Calculations on a surface O atom (bonded to H and 2 La, and to Ti of the adsorbate; 0.1 Å above the adsorbate-free surface's top heavy atom) beside the adsorbed product of the step O-H* + Ti(NMe2)4 → O-Ti(NMe2)3* + HNMe2 on (0001) face of hexagonal-phase La2O3 after hydroxylation, with OH at an areal density of 10.0 nm⁻² (at a coverage of 0.83/nm²) with r2SCAN on r2SCAN+rVV10 geometries (remark: one of several forms of this termination; the surface is metastable, as it has a lower form; the product may have lower forms) yield a Bader charge of O (ground state) of -1.32 e.

With rev-vdW-DF2, we obtain for the reaction Mo(CH2CHCH2)Cp(CO)2* + H* → Mo(CH2CHCH2)(CO)2* + CpH* on Mo(111) (remark: this method missed its lab check; the path may rise further; the barrier may be far too high, as the path may not begin at the reactant's lowest pose; only an estimate, as no saddle converged) an activation barrier from the separately adsorbed reactants of 1.74 eV.

With optB88-vdW//rev-vdW-DF2, we obtain for MoO2Br2* + SiH3* → MoO2Br* + SiH3Br* over the Mo/Si-terminated (110) surface of the tetragonal polymorph of MoSi2 (remark: this method puts whole depositions too far uphill) a reaction energy (each species adsorbed separately) of 0.22 eV.

With LDA, we obtain for layered hexagonal Al0.67Sc0.33N co-doped with 8.33 cat% Ca and 8.33 cat% Hf, held flat (σ = 0, single SQS configuration, Al24Sc16Hf4Ca4N48) (remark: not checked against measurements) an energy relative to the wurtzite phase of 16.5 meV per formula unit.

With CCSD(T)//ωB97X-D3(BJ), we obtain for the gas-phase dissociation AlCl(NMe2)2 → AlCl(NMe2) + NMe2 (remark: not checked against measurements) a bond dissociation energy at 0 K of 3.96 eV.

Calculations on a shorted capacitor of wurtzite Al0.67Sc0.33N (0001) between Ti-ended TiN(111) electrodes (8 cation planes thick, ordered alloy with zigzag chains of the rarer cation, rock-salt TiN strained to fit the film, abrupt single-domain model, with Mo in place of the metal of the electrode's first plane at its top interface, at the top electrode) with TASK on r2SCAN+rVV10 geometries (remark: the same calculation in r2SCAN+rVV10 missed its lab check; the electrode is strained by up to 5.6%; an electrode reconstructed; includes any change in the interface's bonding) yield a change in the electron barrier on polarization switching (pointing away from the electrode minus toward it) of -0.88 eV.

With HSE06, we obtain for trivalent Ge center back-bonded to two Ge atoms and one O atom near the Ge(001)/Al2O3 interface (0.3 Å into the Ge from interface 2, the lower (001) face of Ge against Al2O3, total charge 0, reaction: Ge-H + H′2 → Ge-H′ + HH′) (remark: one path at one site in one model; more than one step, with one saddle converged; not checked against measurements) a forward barrier of 1.79 eV and a reverse barrier of 1.79 eV.

Calculations on the etch step (*N)3Si(NH2) + HF(g) + HF(g) → (*N)3SiF + HF(g) + NH3(g) (HF replacing NH2, with a second HF as the proton's relay) on NH2/NH-terminated β-Si3N4(10-10) (4.5 NH2/nm², 4.5 NH/nm²) (in-plane cell area of 1.32 nm²) with HSE06-D3(BJ)//r2SCAN+rVV10 (remark: not checked against measurements; a proton is already shared or passed in the adsorbed state) yield a co-adsorption energy of both molecules before reaction (negative if bound) of -1.85 eV.

With r2SCAN-D4/SMD//B3LYP-D4, we obtain for the scission of the Si-N bond of Si(NH2)2(OH)-NHSiH3 (a Si3N4 model cluster) by OH⁻ in aqueous solution (4 additional explicit water molecules, 1 M etchant, associative mechanism) (remark: this method missed its lab check) a Gibbs energy of the reactant complex relative to the separated reactants (25 °C) of -9.5 kJ/mol, a Gibbs energy of the first transition state relative to the separated reactants (Si-O forms, 25 °C) of 46.5 kJ/mol, a Gibbs energy of the first intermediate relative to the separated reactants (adduct, 25 °C) of 16.2 kJ/mol, a Gibbs energy of the second transition state relative to the separated reactants (H transfer, 25 °C) of 23.6 kJ/mol, a Gibbs energy of the second intermediate relative to the separated reactants (adduct, 25 °C) of -4.8 kJ/mol and a Gibbs energy of the third intermediate relative to the separated reactants (adduct, 25 °C) of 32.7 kJ/mol.

Calculations on an O atom (of a hydroxyl; neighbours Zn at 2.01 Å (which has 4 O), Ga at 2.19 Å (5 O), In at 2.21 Å (6 O); H at 0.980 Å; 0.98 Å from the defect) at interstitial H (charge +1; as a hydroxyl; nearest metals Zn at 2.3 Å, In at 2.3 Å, Zn at 2.4 Å, Ga at 2.7 Å and Zn at 3.0 Å) in a-In–Ga–Zn–O with cation ratio In:Ga:Zn = 2:1:3 (1 eV broadening applied, energy calibrant: measured ZnO peak) with r2SCAN with half a core hole (remark: such values missed their lab check; a learned potential made the glass) yield an onset of the O K-edge absorption (where the cross-section reaches 0.25 Mb) of 533.42 eV, a centroid of the O K-edge absorption (over 528 to 548 eV) of 540.24 eV, a peak energy of the O K-edge absorption (1st of 2 peaks) of 536.1 eV and a peak energy of the O K-edge absorption (2nd of 2 peaks) of 541.7 eV.

With r2SCAN on HSE06 geometries, we obtain for the Pt_Si defect in 4H-silicon carbide (4H polytype, charge -2, spin 1, on the hexagonal site of Si, about C3v symmetry, nucleus: Pt with 4 C at 2.09 to 2.13 Å, part of the defect and with the most spin) (remark: the ground state is unsure) a net spin on the atom (in its Voronoi cell) of 0.721 electrons.

Calculations on phosphorus-doped R3m InGaZnO4 with a dopant concentration of 1.4×10²¹ cm⁻³ (11.1% of the indium sites) (layered Ga/Zn ordering, periodically repeated neutral impurities of C_s symmetry, r2SCAN lattice of the pure host crystal, spin-orbit coupling not included) with LAK on r2SCAN geometries (remark: not checked against measurements; another form is close in energy, and other methods may prefer it; the conduction band edge is ill-defined) yield a shift on doping of the lowest level into which the conduction band edge splits of -1.061 eV, a spectral weight of the lowest level into which the conduction band edge splits of 32 %, a shift on doping of the second-lowest level into which the conduction band edge splits of 0.375 eV and a spectral weight of the second-lowest level into which the conduction band edge splits of 65 %.